Calculated properties

rev-vdW-DF2 predicts that Y3C (space group C2/m) has a crystallographic density Dx of 4.64 g cm⁻³, an energy relative to competing phases of 46 meV atom⁻¹ and a DOS at EF of 1.45 per eV per atom.

r2SCAN+rVV10 predicts that Gd3GaO (space group Pm-3m) has a formation energy per atom of -1.5 eV/atom.